Calculations on RuPt2Ni (P4/mmm, no. 123) (under uniaxial strain of -1.2% in the [110] direction) with PET-OMAD-S (machine-learned potential) yield a strain energy per atom of 2.408 meV per atom and a tension-positive uniaxial stress of -4.902 GPa.
Calculations on Ni4Cd3Si3 (Pm, no. 6) ((100) biaxial strain, ε = +0.8%) with SevenNet-l3i5 (machine-learned potential) yield a strain energy per atom of 1.057 meV per atom and a mean in-plane stress σ_∥ (positive = tensile) of 1.395 GPa.
Calculations on kesterite-type Cu2ZnSnSe4 (under uniaxial strain of -1.5% in the [001] direction) with PET-OMAD-S (machine-learned potential) yield a strain energy per atom of 0.598 meV per atom and a tension-positive uniaxial stress of -0.553 GPa.
Calculations on Ga2Al2SnO8 (C2/m, no. 12) (under uniaxial strain of +3% in the [001] direction) with revPBE yield a strain energy per atom of 6.508 meV per atom and a tension-positive uniaxial stress of 6.070 GPa.
Calculations on ceria (CeO2) (under uniaxial strain of +3% in the [111] direction) with r2SCAN yield a strain energy per atom of 5.073 meV per atom and a tension-positive uniaxial stress of 4.202 GPa.
Calculations on SnGe3Si12 (Cm) (+0.8% biaxial strain in the (100) plane) with PBEsol yield a strain energy per atom of 1.379 meV per atom and a mean in-plane stress σ_∥ (positive = tensile) of 1.310 GPa.
With PBEsol, we obtain for wurtzite InAs (P63mc) (+1% biaxial strain in the (0001) plane) a strain energy per atom of 1.803 meV per atom and a mean in-plane stress σ_∥ (positive = tensile) of 1.137 GPa.
With PBEsol, we obtain for cubic perovskite CsCdCl3 ((001) biaxial strain, ε = +3%) a strain energy per atom of 9.468 meV per atom and a mean in-plane stress σ_∥ (positive = tensile) of 1.805 GPa.
Calculations on PbZrO3 (Cmcm) (+2.4% uniaxial strain along [100]) with PET-OMat-S (machine-learned potential) yield a strain energy per atom of 5.225 meV per atom and a tension-positive uniaxial stress of 4.708 GPa.
With MACE-MPA-0 (machine-learned potential), we obtain for TaNbO5 (Pmn21, no. 31) (under uniaxial strain of -0.5% in the [010] direction) a strain energy per atom of 0.242 meV per atom and a tension-positive uniaxial stress of -1.068 GPa.
With EAM (force field), we obtain for Fe2CoPd (P4/mmm, no. 123) ((001) in-plane biaxial strain of -3.6%, no out-of-plane cell relaxation) a strain energy per atom of 37.94 meV per atom and a mean in-plane stress σ_∥ (positive = tensile) of -14.69 GPa.
With LDA, we obtain for tetradymite-type Sb2SeTe2 (+3% strain along the [11-20] axis, no transverse cell relaxation) a strain energy per atom of 6.954 meV per atom and a tension-positive uniaxial stress of 2.472 GPa.
Calculations on VTiNbO6 (Cm) (-3% biaxial strain in the (001) plane) with MACE-MPA-0 (machine-learned potential) yield a strain energy per atom of 14.79 meV per atom and a mean in-plane stress σ_∥ (positive = tensile) of -6.262 GPa.
With LDA, we obtain for CaFCl (P4/nmm, no. 129) ((001) in-plane biaxial strain of +1.5%, no out-of-plane cell relaxation) a strain energy per atom of 3.371 meV per atom and a mean in-plane stress σ_∥ (positive = tensile) of 2.298 GPa.
Calculations on ordered SrHf0.5Ti0.5O3 (Fm-3m, no. 225) ((001) in-plane biaxial strain of +2.4%, no out-of-plane cell relaxation) with PET-MAD-S 1.6 (machine-learned potential) yield a strain energy per atom of 18.52 meV per atom and a mean in-plane stress σ_∥ (positive = tensile) of 9.022 GPa.
With CHGNet 0.3.0 (machine-learned potential), we obtain for K2NiF4-type Sr2MnO4 ((001) biaxial strain, ε = -0.8%) a strain energy per atom of 0.744 meV per atom and a mean in-plane stress σ_∥ (positive = tensile) of -1.122 GPa.